DFT results

formula & space group & functional & formation energy [eV per atom] & experimental value \\
\hline
TlTe3 & P4/mbm & r2SCAN+rVV10 & -0.08 & - \\
BaAuSn & P-6m2 & r2SCAN & -0.78 & - \\
SrGe2Br6 & R3 & vdW-DF-cx & -1.05 & - \\
Li5Sr & P6/mmm & r2SCAN & 0.00 & - \\
cobalt(II) orthosilicate & Imma & r2SCAN+U & -2.05 & Co2SiO4 (Pnma): formation enthalpy = -1408 kJ/mol, or -2.085 eV/atom (298 K) \\
bismuth trisulfide & Pnma & r2SCAN+rVV10 & -0.40 & formation enthalpy = -143.1 kJ/mol (bismuthinite) \\
WCoGa8 & Pm-3m & r2SCAN & -0.07 & - \\
NiSiP2 & P-1 & r2SCAN & -0.30 & - \\
Ba2Cu(PO4)2 & C2/m & r2SCAN & -2.68 & - \\
Zn(OH)Cl & P21 & r2SCAN & -1.31 & - \\
MgCo2 & Fd-3m & r2SCAN & 0.02 & - \\
Ru2Cl3F5 & C2 & r2SCAN+rVV10 & -1.41 & - \\